{"compound": "PtNi5", "space_group": "Pmmm", "method": "PBE", "DOS within ~0.2 eV of EF [states/eV per atom]": 1.637, "spin polarization near the Fermi level [%]": -75.34, "maximum local spin moment [Bohr magnetons]": 0.689}